DFT results

When neutral Zr_{Bi} in Zr4ZnC2Bi (space group P-6m2) (supercell size: 32 atoms, reference: pure elements) is calculated with DFT (PBEsol), the ΔEf is 1.22 eV.